Calculated properties

- Tl2UBr2Cl4 (C2/m): r2SCAN+U site-projected magnetic moment of U 1.86 μ_B
- PuTiF6 (P-1, #2): r2SCAN+U site-projected magnetic moment of Pu 4.39 μ_B, site-projected magnetic moment of Ti 0.72 μ_B
- YFe4B2 (Cmmm, #65): r²SCAN site-projected magnetic moment of Y -0.15 μ_B, site-projected magnetic moment of B -0.19 μ_B
- CaYRh6B4 (Pmmm, #47): r²SCAN site-projected magnetic moment of Y 0.12 μ_B
- LaMnNiP2 (I-4m2, #119): r²SCAN site-projected magnetic moment of La 0.13 μ_B, site-projected magnetic moment of Mn 3.33 μ_B, site-projected magnetic moment of Ni 0.14 μ_B, site-projected magnetic moment of P -0.04 μ_B
- Ti2Fe4Al3 (P-3m1, #164): r²SCAN site-projected magnetic moment of Ti -0.09 μ_B
- RhPdPt2 (P4/mmm, #123): r²SCAN site-projected magnetic moment of Rh 1.10 μ_B, site-projected magnetic moment of Pd 0.32 μ_B, site-projected magnetic moment of Pt 0.39 μ_B
- TaCrP (Pnma, #62): r²SCAN site-projected magnetic moment of Ta -0.05 μ_B, site-projected magnetic moment of Cr 1.69 μ_B
- Ni(O2)F (C2221, #20): r2SCAN+U site-projected magnetic moment of Ni 1.52 μ_B, site-projected magnetic moment of O -0.22 μ_B, site-projected magnetic moment of F 0.05 μ_B
- NpV2PoO8 (Cm, #8): r2SCAN+U site-projected magnetic moment of Np 3.22 μ_B
- Ba2Ag3Ga (Imm2, #44): r²SCAN site-projected magnetic moment of Ba 0.03 μ_B, site-projected magnetic moment of Ga 0.11 μ_B
- W2Cr3Fe (R-3m, #166): r²SCAN site-projected magnetic moment of W 0.08 μ_B, site-projected magnetic moment of Cr 0.21 μ_B, site-projected magnetic moment of Fe 2.40 μ_B